MgZnSi2P3N (P1)
functional: DFT (PBE)
mean distance from P to its 2 nearest neighbours: 2.262 Å

Mg2Zn2Si4P3N5 (P1)
functional: DFT (PBE)
mean distance from P to its 2 nearest neighbours: 2.235 Å

K2NaAlAsP (Ima2)
functional: DFT (PBE)
mean distance from P to its 2 nearest neighbours: 2.446 Å

Cu4BiP3S4 (Pm)
functional: DFT (PBEsol)
mean distance from P to its 2 nearest neighbours: 2.192 Å